Simulation summary

- bare TiN(100) vs. a-SiO₂, σ(OH) = 4.1 nm⁻², initial uptake of MoOCl4 after the inhibitor pyridine (100 Pa; a layer with a one-molecule gap in each cell wherever it stays), precursor at 10 Pa: transition-state theory on optB88-vdW//r2SCAN+rVV10 (no better than guessing on published processes) (remark: r2SCAN+rVV10 missed its lab check on sticking probabilities; first steps on ideal surfaces, not a film's selectivity; one patch of a glass that a learned potential made; the limits are for a further step that takes 1 s or no time; the slab has a lower form; this approach missed its lab check on selectivity; uptake on TiN(100) may be too high) lower limit of log10 of the uptake rate on TiN(100) over that on SiO2 (550 °C) -1.8, upper limit of log10 of the uptake rate on TiN(100) over that on SiO2 (550 °C) 2.4